Q: What does PBEsol give for V5MnFe4 in P4/mmm, #123 (remark: without LO-TO splitting)?
A: The highest-frequency Γ mode without LO–TO splitting is 321 cm^-1.